Simulation summary

At the r²SCAN level, Ca2Sn3 (space group Immm) shows a formation energy from the elements of -0.54 eV per atom.
According to PET-OMAD-S (machine-learned potential), Al3InN4 (space group P-43m) has a V/N of 11.6 Å^3/atom.
At the HSE level, TaIrRhIn (space group I$\bar{4}$m2, #119) (remark: without LO-TO splitting) shows a highest-frequency Γ mode without LO–TO splitting of 202 cm⁻¹.
According to GGA-PBEsol, Ca$_2$Cd$_2$SiGe (space group Imma, #74) (remark: doubtful) has an average DOS within approximately ±0.4 eV of the Fermi level of 0.261 states/eV per atom.